Calculated properties

According to B3LYP-D4/C-PCM with no outer waters, aqueous [MoO(OH)2(H2O)3]⁺ (distorted octahedral, doublet) has a bond length from Mo to oxo of 1.681 Å, a bond length from Mo to hydroxide of 1.912 Å, a shortest bond length from Mo to water of 2.181 Å and a longest bond length from Mo to water of 2.312 Å.